[DFT (r2SCAN)] HfReP [P-62m]: total magnetic moment per atom = 0.0 μ_B/atom
[r2SCAN+rVV10] Be3O2F2 [Pmc21]: total magnetic moment per atom = 0.0 μ_B/atom
[r2SCAN+U] Tl7Mn2F11 (thallium manganese fluoride) [#25]: total magnetic moment per atom = 0.0 μ_B/atom
[hybrid DFT (HSE06)] Be5BCN3 [#187]: total magnetic moment per atom = 0.0 μ_B/atom